Simulation summary

formula	space group	theory	remark	largest lasting moment of a d shell in the paramagnet [μB]	largest instantaneous moment of a d shell [μB]
CCrN$_5$Nb$_5$	Pm, #6	PBEsol+DMFT	not the ground state	2.858	3.117